With r2SCAN+D4+SOC, we obtain for cubic Xe (Fm-3m, #225) (initial space group R-3m) an energy relative to the fcc structure of 0.00 meV/atom.
Calculations on Kr (Im-3m) with optB86b-vdW yield an energy relative to the fcc structure of 5.93 meV/atom.
With rSCAN, we obtain for Cu (Im-3m) (remark: doubtful: it includes the strain energy of another functional's geometry) an energy relative to the fcc structure of 30.31 meV/atom.
Calculations on hexagonal Rn (P6_3/mmc, #194) with r2SCAN+rVV10 yield an energy relative to the fcc structure of -0.03 meV/atom.